DFT results

Within transition-state theory on rev-vdW-DF2//r2SCAN+rVV10 (no better than guessing on published processes), the initial uptake of MoCl5 after the inhibitor acetylacetone (enol) (100 Pa; a full layer wherever it stays) on clean (111) surface of platinum in comparison with amorphous SiO₂ bearing 4.1 OH per square nanometer (precursor at 10 Pa) (remark: this method missed its lab check on sticking probabilities; first steps on ideal surfaces, not a film's selectivity; one patch of a glass that a learned potential made; the slab has a lower form; this approach missed its lab check on selectivity; uptake on SiO2 may be too low) is found to have a log10 of the uptake rate on Pt(111) over that on SiO2 (250 °C) of -5.1, a log10 of the uptake rate on Pt(111) over that on SiO2 (400 °C) of -4.1 and a log10 of the uptake rate on Pt(111) over that on SiO2 (550 °C) of -3.5.